Computed values

Within GGA-PBEsol, CuAu-ordered InGaSb2 (space group P-4m2) (+5.4% shear strain between [110] and [001]) is found to have an energy relative to the unstrained structure of 8.941 meV atom⁻¹ and a shear component of the stress tensor of 1.701 GPa. ordered Hf1.5Zr1.5CN (space group #6) ((010)-plane biaxial strain: +1.6%, cell clamped out of plane) was studied in PET-OMAD-S (machine-learned potential), where its energy relative to the unstrained structure equals 8.902 meV atom⁻¹ and its ⟨σ∥⟩ (tension positive) equals 6.115 GPa. zinc tin nitride (space group #187) (uniaxial ε_[1-100] = +2%, ε⊥ = 0) was studied in PET-MAD-S 1.6 (machine-learned potential), where its energy relative to the unstrained structure equals 3.531 meV atom⁻¹ and its σ (uniaxial, tension positive) equals 4.449 GPa. Cd2ZnSTe2 (space group Imm2) (+2% biaxial strain in the (001) plane) was studied in PET-OMat-S+D3(BJ) (machine-learned potential), where its energy relative to the unstrained structure equals 3.352 meV atom⁻¹ and its ⟨σ∥⟩ (tension positive) equals 0.881 GPa. Within PET-OMAD-S (machine-learned potential), YPb2TaO6 (space group #38) (+4.5% uniaxial strain parallel to [010]) is found to have an energy relative to the unstrained structure of 10.73 meV atom⁻¹ and a σ (uniaxial, tension positive) of 4.901 GPa. Within GFN1-xTB (tight binding), PdNi3Si4 (space group #6) (uniaxial ε_[001] = +2.4%, ε⊥ = 0) (remark: doubtful: it relaxed to a cell whose proportions differ from the given one's by over 8%) is found to have an energy relative to the unstrained structure of 3.203 meV atom⁻¹ and a σ (uniaxial, tension positive) of 2.738 GPa. wurtzite cadmium telluride (under biaxial strain of -1% in the (0001) plane) was studied in SevenNet-0 (machine-learned potential), where its energy relative to the unstrained structure equals 1.279 meV atom⁻¹ and its ⟨σ∥⟩ (tension positive) equals -0.562 GPa. CdS (space group P63/mmc) (-1% uniaxial strain along [11-20]) was studied in MACE-MPA-0+D3(BJ) (machine-learned potential), where its energy relative to the unstrained structure equals 0.422 meV atom⁻¹ and its σ (uniaxial, tension positive) equals -0.670 GPa. Within PET-MAD-S 1.6 (machine-learned potential), titanium dioxide-II (space group #60) (under biaxial strain of -2% in the (100) plane) is found to have an energy relative to the unstrained structure of 7.775 meV atom⁻¹ and a ⟨σ∥⟩ (tension positive) of -6.123 GPa. GeSi2 (space group #12) (uniaxial ε_[100] = +3.6%, ε⊥ = 0) was studied in Tersoff (force field), where its energy relative to the unstrained structure equals 14.51 meV atom⁻¹ and its σ (uniaxial, tension positive) equals 6.057 GPa. LiC (space group #71) (under biaxial strain of +3% in the (001) plane) was studied in MACE-MPA-0 (machine-learned potential), where its energy relative to the unstrained structure equals 8.692 meV atom⁻¹ and its ⟨σ∥⟩ (tension positive) equals 3.602 GPa. zincblende copper(I) bromide (under biaxial strain of +2% in the (001) plane) was studied in rev-vdW-DF2, where its energy relative to the unstrained structure equals 1.513 meV atom⁻¹ and its ⟨σ∥⟩ (tension positive) equals 0.538 GPa.